r2SCAN predicts that GdOs2 in P63/mmc has a shear elastic modulus of 47.7 GPa and a Young's modulus E of 133 GPa.
a learned potential, on a structure that the potential relaxed and DFT didn't gives Ba3Fe2O9Ru in #164 a MLIP-relaxed volume (no DFT relaxation) of 12.54 A^3/atom, a formation energy from a machine-learning potential on its own relaxed structure without DFT relaxation of -2.206 eV/atom and a machine-learned force field energy above the hull of competing phases (MLFF-optimised geometry, not optimised by DFT) of 16 meV/atom.